DFT results

Task: estimate the DFT-r2SCAN result for Mn$_2$Ag$_3$Ba$_4$O$_4$S$_4$ [Ibam, No. 72].
Answer: cell volume per atom 19.4 A^3/atom

Task: estimate the DFT-r2SCAN result for Ca$_5$BaO$_6$ [C2/m, No. 12].
Answer: crystallographic density D$_x$ 3.99 g/cc, energy above the convex hull of competing phases 72 meV atom⁻¹ and E$_{coh}$ per atom 5.53 eV/atom

Q: What does r²SCAN+rVV10 give for SnIn$_2$AuBa [I4mm, No. 107]?
A: The cell volume per atom is 27.6 A^3/atom.

Task: estimate the r²SCAN+rVV10 result for SrSHBr [P6$_3$mc, No. 186].
Answer: crystallographic density D$_x$ 2.94 g/cc, energy above the convex hull of competing phases 58 meV atom⁻¹ and E$_{coh}$ per atom 3.75 eV/atom

Q: What does DFT-r2SCAN give for HfBa$_6$O$_8$ [Fm-3m, No. 225]?
A: The modulus of rigidity is 42 GPa and the E-modulus is 107 GPa.

Q: What does DFT-r2SCAN give for the (13-3) surface of Hg2CdS3 [Cc]?
A: The E$_{surf}$ is 0.32 J m-2.

Task: estimate the Boltzmann equation in PET-MAD, on a structure that the potential relaxed and DFT didn't result for Cd$_3$MgTe$_4$ [I-42m, No. 121] (temperature: 300).
Answer: coherence (tunnelling) conductivity normalised to total κ$_L$ at 300 K (BTE, MLIP force constants) 1.87 %, Γ$_{4ph}$/Γ$_{total}$ of heat-carrying modes (300 K, BTE, ML potential) 25.4 %, phonon mean free path at 50% cumulative lattice thermal conductivity at 300 K (BTE, machine-learning potential) 180.8 nm, lattice thermal conductivity along the a axis at 300 K from the Boltzmann transport equation with a machine learning interatomic potential 4.61 W/(m·K), κ$_{ph}$,b (300 K, MLIP + BTE) 4.61 W/(m·K) and κ$_L$,c(300 K) from MLIP + phonon BTE 4.41 W/(m·K)

Q: What does a device simulation on DFT inputs give for Sm2Si2O7 [P21/c] (wavelength: 193, thickness: 2000, diameter: 50, bias: 3, gap: HSE06, bands: semilocal, electron mobility: 19) (remark: with an input set by hand)?
A: The μ$_n$ (photodiode) is 19.0 cm²/(V s).

Task: estimate the DFT-HSE06 result for TlTeF$_5$ [Pnma, No. 62].
Answer: calculated bandgap 5.78 eV

Q: What does DFT-r2SCAN give for Y$_{10}$Ge$_3$Bi$_3$ [P-62m, No. 189]?
A: The compression modulus is 68 GPa.

Q: What does r²SCANh give for TlGaO2 [Ima2]?
A: The static dielectric constant κ is 21.4.

Q: What does G₀W₀@r²SCAN give for osbornite (titanium mononitride)?
A: The inelastic lifetime τ of 2 eV electrons in the G0W0 approximation is 2.65 fs, the electron λ$_{inel}$ (2 eV, G₀W₀) is 0.7 nm, the electron λ$_{inel}$ (5 eV, G₀W₀) is 0.4 nm, the G0W0 hole lifetime at 2 eV is 5.1 fs and the G0W0 hole inelastic mean free path at 2 eV is 4.1 nm.

Q: What does r²SCAN's bands fitted to HSE06's (with spin-orbit coupling) give for GaMg$_2$CuTe$_4$ [I-42m, No. 121]?
A: The E$_g$ of the adopted band structure in HSE06 with spin-orbit interaction is 1.67 eV.

Q: What does DFT-r2SCAN give for GaHf$_2$C [P6$_3$/mmc, No. 194]?
A: The modulus of rigidity is 110 GPa and the E-modulus is 266 GPa.

Task: estimate the DFT-r2SCAN result for magnesium zirconate [R3c, No. 161].
Answer: phonon thermal conductivity κ$_{ph}$ in the direction where it is highest, from the Boltzmann equation with r2SCAN at 300 K 11.26 W/(m·K)

Task: estimate the DFT-r2SCAN result for the Sc$_6$CAs$_2$(001) surface [P2$_1$/c, No. 14].
Answer: E$_{surf}$ 1.30 J m-2

Task: estimate the r²SCAN with the coupling to phonons result for Ga$_3$Zn$_2$Nd$_2$ [Cmcm, No. 63].
Answer: electronic heat capacity coefficient calculated with r2SCAN, after any correction for spin-orbit interaction 7.47 mJ/(mol K²)

Q: What does HISS give for Pb2UO2(PO4)2 [P-1]?
A: The band gap calculated with HISS is 4.49 eV and the offset of the lowest direct gap above the band gap calculated with HISS is 0.00 eV.

Q: What does DFT-r2SCAN give for the SrP$_3$(20-1) surface [C2/m, No. 12]?
A: The E$_{surf}$ is 0.54 J m-2.

Q: What does DFT-r2SCAN give for Sn$_2$Nb$_3$Ti$_3$ [R32, No. 155]?
A: The modulus of rigidity is 36 GPa and the E-modulus is 100 GPa.

Task: estimate the DFT-r2SCAN result for the (20-3) surface of Ho5S7 [C2/m].
Answer: E$_{surf}$ 0.81 J m-2

Q: What does Boltzmann equation in PET-MAD, on a structure that the potential relaxed and DFT didn't give for IrAsS [Pca2$_1$, No. 29] (temperature: 300)?
A: The coherence (tunnelling) conductivity normalised to total κ$_L$ at 300 K (BTE, MLIP force constants) is 0.16 %, the Γ$_{4ph}$/Γ$_{total}$ of heat-carrying modes (300 K, BTE, ML potential) is 3.0 %, the phonon mean free path at 50% cumulative lattice thermal conductivity at 300 K (BTE, machine-learning potential) is 199.0 nm, the lattice thermal conductivity along the a axis at 300 K from the Boltzmann transport equation with a machine learning interatomic potential is 35.22 W/(m·K), the κ$_{ph}$,b (300 K, MLIP + BTE) is 32.87 W/(m·K) and the κ$_L$,c(300 K) from MLIP + phonon BTE is 35.71 W/(m·K).

Q: What does DFT-r2SCAN give for chalcopyrite SnBeP$_2$?
A: The calculated Kane energy E$_P$ of the lowest direct interband transition is 0.00 eV.

Q: What does DFT-HSE06 give for In$_4$Sb$_2$Se$_9$ [P-3c1, No. 165]?
A: The cell volume per atom is 26.8 A^3/atom.